DFT results

AgAu7 (Fm-3m) by DFT (r2SCAN) -> mass per unit volume 17.57 g cm⁻³, energy above the lowest-energy combination of other phases 1 meV atom⁻¹, cohesion energy 3.35 eV per atom, DOS(EF) 0.25 per eV per atom
SnK₂As₂ (Ibam) by r2SCAN+rVV10 -> mass per unit volume 3.47 g cm⁻³, energy above the lowest-energy combination of other phases 14 meV atom⁻¹, cohesion energy 2.82 eV per atom